Computed values

Hg$_{2}$ZnS$_{3}$ [No. 36], (010) surface, 7.0 Å film by HSE06 hybrid DFT → computed energy gap 2.03 eV
Zn$_{2}$InPN$_{4}$ [No. 31] by r²SCANh → computed energy gap 2.68 eV
Sr$_{2}$CaIn$_{2}$As$_{4}$ [No. 12], (010) surface, 8.5 Å film by mTASK → computed energy gap 0.32 eV
MgHgZnTe3 [Cm], (010) surface, 8.9 Å film by HSEsol → computed energy gap 2.27 eV
TaZn [No. 129] by HSE06 hybrid DFT → computed energy gap 0.00 eV
LiVTiSe4 [Cm], (010) surface, 5.2 Å film by DFT-LDA → computed energy gap 0.00 eV
CaAgTl$_{2}$Al [No. 22] by SOGGA11 → computed energy gap 0.00 eV
In$_{2}$Ga$_{2}$N$_{3}$As [No. 156], (11$\bar{2}$0) surface, 7.1 Å film by DFT (PBEsol) → computed energy gap 0.39 eV
Ag$_{2}$HgGeSe$_{3}$Te [No. 8], (010) surface, 12.6 Å film by HSE12 → computed energy gap 1.66 eV
CaPbSn2Te4 [Imma] by HSE06 hybrid DFT → computed energy gap 0.89 eV
CuAu-type NbIr, (101) surface, 11.4 Å film by WC → computed energy gap 0.00 eV; vs observed: bulk NbIr (phase not stated): band gap = 0 eV (a metal, no gap)
Y$_{3}$Ag$_{2}$In [No. 123], (110) surface, 5.1 Å film by r2SCAN meta-GGA → computed energy gap 0.00 eV